Simulation summary

Task: estimate the r2SCAN+rVV10 result for a shorted capacitor of polar (Pca21) HfO2 (001) between VO2-ended SrVO3(001) electrodes (8 cation planes thick, cubic perovskite SrVO3 strained to fit the film, abrupt single-domain model, polarization counted from cubic fluorite, at the interface that the polarization points away from) (remark: not checked against measurements; the electrode is strained by up to 7.2%; an electrode reconstructed).
Answer: d(outermost film cations–first electrode plane) 3.11 Å, Δz_buckling (first electrode layer) 1.75 Å, electrode Bader charge (half nearest the interface) 1.77 e/nm², Bader atomic charge averaged over the film's outermost O atoms -1.21 e and furthest extent of the film's oxygen beyond its last cation layer towards the electrode 1.28 Å

Q: What does r2SCAN+rVV10 give for a wurtzite-phase Al0.67Sc0.33N(0001) layer between two aluminum (111) contacts held at the same potential (8 cation planes thick, ordered alloy with zigzag chains of the rarer cation, fcc Al strained to fit the film, abrupt single-domain model, with 1 N removed and 1 O added for each outermost cation at its top interface, polarized toward the top interface, at the interface that the polarization points toward) (remark: not checked against measurements; an electrode reconstructed)?
A: The d(outermost film cations–first electrode plane) is 2.37 Å, the Δz_buckling (first electrode layer) is 0.06 Å, the electrode Bader charge (half nearest the interface) is -1.25 e/nm², the Bader atomic charge averaged over the film's outermost O atoms is -1.70 e and the furthest extent of the film's oxygen beyond its last cation layer towards the electrode is -0.85 Å.

Q: What does r2SCAN+rVV10 give for a short-circuited Mo(110)/Hf0.5Zr0.5O2(001)/Mo(110) capacitor with a polar Pca2_1 film (8 cation planes thick, ordered alloy, bcc Mo strained to fit the film, abrupt single-domain model, polarization counted from cubic fluorite, at the interface that the polarization points toward) (remark: not checked against measurements; the film reconstructed here)?
A: The d(outermost film cations–first electrode plane) is 2.57 Å, the Δz_buckling (first electrode layer) is 0.30 Å, the electrode Bader charge (half nearest the interface) is 0.38 e/nm², the Bader atomic charge averaged over the film's outermost O atoms is -1.26 e and the furthest extent of the film's oxygen beyond its last cation layer towards the electrode is 1.09 Å.

Q: What does r2SCAN+rVV10 give for a short-circuited Pt(111)/ZrO2(111)/Pt(111) capacitor with the film in the ferroelectric Pca2_1 phase (6 cation planes thick, fcc Pt strained to fit the film, abrupt single-domain model, polarization counted from cubic fluorite, at the interface that the polarization points away from) (remark: not checked against measurements)?
A: The d(outermost film cations–first electrode plane) is 3.01 Å, the Δz_buckling (first electrode layer) is 0.15 Å, the electrode Bader charge (half nearest the interface) is 0.33 e/nm², the Bader atomic charge averaged over the film's outermost O atoms is -1.21 e and the furthest extent of the film's oxygen beyond its last cation layer towards the electrode is 1.09 Å.

Q: What does r2SCAN+rVV10 give for a short-circuited W(110)/Hf0.5Zr0.5O2(001)/W(110) capacitor with a polar Pca2_1 film (8 cation planes thick, ordered alloy, at +1% biaxial strain, bcc W strained to fit the film, abrupt single-domain model, polarization counted from cubic fluorite, at the interface that the polarization points toward) (remark: not checked against measurements)?
A: The d(outermost film cations–first electrode plane) is 2.54 Å, the Δz_buckling (first electrode layer) is 0.33 Å, the electrode Bader charge (half nearest the interface) is -0.04 e/nm², the Bader atomic charge averaged over the film's outermost O atoms is -1.26 e and the furthest extent of the film's oxygen beyond its last cation layer towards the electrode is 0.90 Å.

Task: estimate the r2SCAN+rVV10 result for (001)-oriented polar orthorhombic ZrO2 (space group Pca2_1) between short-circuited nitrogen-terminated WN(0001) electrodes (8 cation planes thick, NiAs-type WN strained to fit the film, abrupt single-domain model, polarization counted from cubic fluorite, at the interface that the polarization points away from) (remark: not checked against measurements; the electrode is strained by up to 6.8%; an electrode reconstructed).
Answer: d(outermost film cations–first electrode plane) 3.81 Å, Δz_buckling (first electrode layer) 0.24 Å, electrode Bader charge (half nearest the interface) 2.67 e/nm², Bader atomic charge averaged over the film's outermost O atoms -1.23 e and furthest extent of the film's oxygen beyond its last cation layer towards the electrode 1.31 Å

Q: What does r2SCAN+rVV10 give for a shorted capacitor of tetragonal (P4mm) PbTiO3 (001) between SrO-ended SrRuO3(001) electrodes (17 cation planes thick, ending in TiO2, at -3% biaxial strain, cubic perovskite SrRuO3 strained to fit the film, abrupt single-domain model, at the interface that the polarization points toward) (remark: not checked against measurements)?
A: The d(outermost film cations–first electrode plane) is 1.97 Å, the Δz_buckling (first electrode layer) is 0.35 Å, the electrode Bader charge (half nearest the interface) is -0.46 e/nm², the Bader atomic charge averaged over the film's outermost O atoms is -1.28 e and the furthest extent of the film's oxygen beyond its last cation layer towards the electrode is -0.32 Å.

Task: estimate the r2SCAN+rVV10 result for a wurtzite-phase AlN(0001) layer between two iridium (001) contacts held at the same potential (8 cation planes thick, fcc Ir strained to fit the film, abrupt single-domain model, at the interface that the polarization points away from) (remark: not checked against measurements).
Answer: d(outermost film cations–first electrode plane) 2.58 Å, Δz_buckling (first electrode layer) 0.08 Å, electrode Bader charge (half nearest the interface) 1.96 e/nm², Bader atomic charge averaged over the film's outermost N atoms -2.00 e and furthest extent of the film's nitrogen beyond its last cation layer towards the electrode 0.67 Å

Task: estimate the r2SCAN+rVV10 result for a zero-bias (short-circuit) capacitor with Ru(0001) contacts on both sides of a P21/c Hf0.5Zr0.5O2(001) layer (8 cation planes thick, ordered alloy, clamped to the polar phase's lattice, twofold axis a along the polar phase's long axis, hcp Ru strained to fit the film, abrupt single-domain model, at the narrower of its two interfaces) (remark: not checked against measurements; the electrode is strained by up to 5.9%).
Answer: d(outermost film cations–first electrode plane) 2.79 Å, Δz_buckling (first electrode layer) 0.25 Å, electrode Bader charge (half nearest the interface) 0.51 e/nm², Bader atomic charge averaged over the film's outermost O atoms -1.23 e and furthest extent of the film's oxygen beyond its last cation layer towards the electrode 1.07 Å

Q: What does r2SCAN+rVV10 give for a shorted MIM capacitor with Mo(110) electrodes and a tetragonal (P42/nmc) HfO2(100) dielectric (8 cation planes thick, clamped to the polar phase's lattice, pseudocubic indices, fourfold axis in the plane along the polar phase's long axis, bcc Mo strained to fit the film, abrupt single-domain model, at the narrower of its two interfaces) (remark: not checked against measurements; the film reconstructed here)?
A: The d(outermost film cations–first electrode plane) is 2.66 Å, the Δz_buckling (first electrode layer) is 0.29 Å, the electrode Bader charge (half nearest the interface) is 2.01 e/nm², the Bader atomic charge averaged over the film's outermost O atoms is -1.27 e and the furthest extent of the film's oxygen beyond its last cation layer towards the electrode is 1.24 Å.

Q: What does r2SCAN+rVV10 give for a wurtzite-phase Al0.67Sc0.33N(0001) layer between two platinum (111) contacts held at the same potential (8 cation planes thick, ordered alloy with zigzag chains of the rarer cation, at +2% biaxial strain, fcc Pt strained to fit the film, abrupt single-domain model, at the interface that the polarization points toward) (remark: not checked against measurements)?
A: The d(outermost film cations–first electrode plane) is 2.33 Å, the Δz_buckling (first electrode layer) is 0.30 Å, the electrode Bader charge (half nearest the interface) is -4.91 e/nm², the Bader atomic charge averaged over the film's outermost N atoms is -2.15 e and the furthest extent of the film's nitrogen beyond its last cation layer towards the electrode is -0.33 Å.

Q: What does r2SCAN+rVV10 give for a short-circuited Ru(0001)/ZrO2(111)/Ru(0001) capacitor with a polar Pca2_1 film (4 cation planes thick, hcp Ru strained to fit the film, abrupt single-domain model, polarization counted from cubic fluorite, at the interface that the polarization points toward) (remark: not checked against measurements)?
A: The d(outermost film cations–first electrode plane) is 2.78 Å, the Δz_buckling (first electrode layer) is 0.15 Å, the electrode Bader charge (half nearest the interface) is -0.79 e/nm², the Bader atomic charge averaged over the film's outermost O atoms is -1.27 e and the furthest extent of the film's oxygen beyond its last cation layer towards the electrode is 0.78 Å.